| formula | space group | system | method | remark | low-field ordinary Hall constant at 295 K for a field applied along the a direction (positive if hole-like) [×10⁻¹⁰ m³/C] | 295 K low-field ordinary Hall coefficient (B along c, electrons negative, holes positive) [×10⁻¹⁰ m³/C] | orientation-averaged normal Hall coefficient at 295 K (low field, negative for n-type conduction) [×10⁻¹⁰ m³/C] |
|---|---|---|---|---|---|---|---|
| BaPdSn3 | I4mm | r2SCAN structure | PBEsol + Boltzmann transport with a constant mean free path | the same calculation in r2SCAN missed its lab check; a component's sign depends on the scattering that is assumed | -0.838 | 5.59 | 1.30 |